Relaxed structures from a DFT study of an ordered alloy with P on 1 of 8 As sites in GaAs (F-43m); neutral Ga8As7P cell of symmetry F-43m, in shear on (111) along [11-2]

They can include metastable forms, forms that only their symmetry keeps from distorting, and reference structures, such as a clean host or a free molecule. Many lattices were held, and may come from another functional.

The crystal with its guest (Ga8As7P), relaxed in RPBE with its shear strain held at 38.5% and its other strains free:
{"group": "Cm", "cell": {"a": 13.149, "b": 8.533, "c": 9.062, "beta": 133.17}, "sites": [["As", "2a", 0.2496, 0, 0.865], ["As", "2a", 0.2497, 0.5, 0.3714], ["As", "2a", 0.2497, 0.5, 0.8557], ["As", "4b", 0.0019, 0.2501, 0.8697], ["As", "4b", 0.4977, 0.2502, 0.3652], ["Ga", "2a", 0.0032, 0.5, 0.012], ["Ga", "2a", 0.0129, 0, 0.023], ["Ga", "2a", 0.4877, 0, 0.4975], ["Ga", "2a", 0.497, 0.5, 0.5055], ["Ga", "4b", 0.2502, 0.2455, 0.5096], ["Ga", "4b", 0.2503, 0.2537, 0.0026], ["P", "2a", 0.25, 0, 0.3754]]}

The crystal with its guest (Ga8As7P), relaxed in RPBE with its shear strain held at 31.5% and its other strains free:
{"group": "Cm", "cell": {"a": 13.321, "b": 8.487, "c": 9.34, "beta": 134.4}, "sites": [["As", "2a", 0.3775, 0, 0.1276], ["As", "2a", 0.3801, 0, 0.6302], ["As", "2a", 0.387, 0.5, 0.637], ["As", "4b", 0.1297, 0.2504, 0.131], ["As", "4b", 0.1299, 0.2505, 0.6287], ["Ga", "2a", 0.4931, 0.5, 0.0025], ["Ga", "2a", 0.4937, 0.5, 0.4841], ["Ga", "2a", 0.4938, 0, 0.4921], ["Ga", "2a", 0.4938, 0, 0.9954], ["Ga", "4b", 0.2454, 0.2548, 0.9955], ["Ga", "4b", 0.2477, 0.2531, 0.4975], ["P", "2a", 0.3758, 0.5, 0.1259]]}
